vacancy-compensated La-doped Pca2₁ Hf<sub>0.75</sub>Zr<sub>0.25</sub>O<sub>2</sub>, La on 12.5% of cation sites and vacancies on 3.12% of O sites, stress-free, one quasi-random Hf21Zr7La4O62 cell, lowest unconstrained path found for polarization reversal in 32 formula units; r2SCAN+rVV10; V‡ per cation site: 34.61 Å^3; theoretical band-gap energy (at the transition state): 4.14 eV